{"formula": "Fe₂PtB₂", "sg": "P4/mbm", "case": "on the lattice of Fe2NiB2", "xc": "DFT-LDA", "density of states within about 0.2 eV of the Fermi level [states/eV per atom]": 0.919, "spin polarisation near the Fermi level [%]": -8.11, "largest spin moment on one atom [μB]": 0.196}
{"formula": "Mn₄Co₂GaSi", "sg": "P4̄m2", "xc": "DFT (r2SCAN)", "remark": "doubtful: the run may have ended in a false, metastable or unconverged electronic or spin state", "density of states within about 0.2 eV of the Fermi level [states/eV per atom]": 0.876, "spin polarisation near the Fermi level [%]": -16.01, "largest spin moment on one atom [μB]": 2.712}
{"formula": "Hf3Ni4", "sg": "I4/mmm", "xc": "BEEF-vdW", "density of states within about 0.2 eV of the Fermi level [states/eV per atom]": 0.971}
{"formula": "GaB₄N₂P₃", "sg": "R3m", "xc": "hybrid DFT (HSE06)", "density of states within about 0.2 eV of the Fermi level [states/eV per atom]": 0.091}
{"formula": "Y₂Ni₃MnGe₄", "sg": "P4̄m2", "case": "-2.4% biaxial strain in the (001) plane, other dimensions held", "xc": "DFT (r2SCAN)", "density of states within about 0.2 eV of the Fermi level [states/eV per atom]": 0.446, "largest spin moment on one atom [μB]": 3.557, "mean in-plane stress, positive in tension [GPa]": -7.075}
{"formula": "HfRhIn₅", "sg": "P4/mmm", "case": "at 2 GPa", "xc": "DFT (r2SCAN)", "density of states within about 0.2 eV of the Fermi level [states/eV per atom]": 0.370}
{"formula": "TaNb₄CrC₃", "sg": "Cm", "xc": "DFT (r2SCAN)", "density of states within about 0.2 eV of the Fermi level [states/eV per atom]": 0.446}
{"formula": "Ti4NiAg", "sg": "P4/mmm", "case": "+2% biaxial strain in the (110) plane, other dimensions held", "xc": "DFT (r2SCAN)", "density of states within about 0.2 eV of the Fermi level [states/eV per atom]": 0.709, "energy relative to the unstrained cell [meV/atom]": 10.82, "mean in-plane stress, positive in tension [GPa]": 5.184}
{"formula": "RhNiCu3Al5", "sg": "P4mm", "xc": "r2SCAN+rVV10", "density of states within about 0.2 eV of the Fermi level [states/eV per atom]": 0.296}
{"formula": "Nb2Co3Ag2", "sg": "R3m", "xc": "DFT (r2SCAN)", "density of states within about 0.2 eV of the Fermi level [states/eV per atom]": 0.791, "spin polarisation near the Fermi level [%]": -26.26, "largest spin moment on one atom [μB]": 2.048}
{"formula": "TaMoCo₅Pt", "sg": "P4/mmm", "case": "on the lattice of TaMoCo5Ni", "xc": "DFT-LDA", "density of states within about 0.2 eV of the Fermi level [states/eV per atom]": 0.882, "largest spin moment on one atom [μB]": 0.000}
{"formula": "VZn₅Ag₂", "sg": "I4/mmm", "case": "on the lattice of VAu5Ag2", "xc": "HSEsol", "density of states within about 0.2 eV of the Fermi level [states/eV per atom]": 0.325, "spin polarisation near the Fermi level [%]": -28.19, "largest spin moment on one atom [μB]": 2.200}